- (021)-oriented Mg5In2 surface [Ibam], outermost layer Mg, subsurface Mg and MgIn2: r2SCAN directionally averaged tensile surface stress 0.9 N/m
- AlN, C substitutional on N neighboring a Mg substitutional on Al: PBE0 ε(0/−) − E_v 1.64 eV, ε(−/2−) − E_v 3.45 eV
- C [Fd-3m], Al substitutional neighboring a B substitutional: HSE06 ε(+/0) − E_v 0.04 eV, E_c − ε(+/0) 5.26 eV, ε(0/−) − E_v 2.23 eV, E_c − ε(0/−) 3.08 eV, ε(−/2−) − E_v 4.11 eV, E_c − ε(−/2−) 1.20 eV
- SiTe3 [Pnma], (100) surface, ending in 2 Te over Te: r²SCAN+rVV10 surface formation energy 0.40 J m-2
- β-Si3N4, vacancy-mediated O diffusion on the N sublattice, q=+2: HSE06 (remark: At the highest saddle the closed shell isn't the lowest electronic state) energy barrier for migration along [0 0 1] 5.27 eV, highest solute-jump saddle-point energy E_sp 4.95 eV
- Mg6NiO8 [Fm-3m], neutral missing Ni atom, Ni-rich conditions: r²SCAN+U formation enthalpy 7.38 eV
- CuAu-type InGaAs2, Te substitutional on As neighboring interstitial H, ordered alloy: HSE06 (remark: the host may rearrange around Te_As–H_i(0)) M_tot (q = 0) 0 μB
- (010)-oriented NiSnTe surface [Pmn21], outermost layer Te, subsurface Ni: r2SCAN surface formation energy 0.63 J m-2
- (210)-oriented cubic perovskite LaCrO3 surface, outermost layer a half-occupied layer of LaO, subsurface CrO2: r²SCAN+U energy separation of unfilled surface states below the conduction-band bottom 0.86 eV, directionally averaged tensile surface stress 0.2 N/m
- monoclinic HfO2 [P21/c], Ca substitutional on Hf neighboring a Sn substitutional on Hf: r2SCAN (remark: the host may rearrange around Ca_Hf–Sn_Hf(0)) ε(0/2−) − E_v 0.50 eV
- (0001)-oriented Ba2H3I surface [P-3m1], outermost layer a half-occupied layer of I, subsurface Ba: r2SCAN surface relaxation Δz of the outer I atoms (relative to the slab center, outward positive) -0.16 angstrom
- (10-11)-oriented TiBi surface [P63/mmc], outermost layer a half-occupied layer of Ti, subsurface Bi: r2SCAN work function 4.23 eV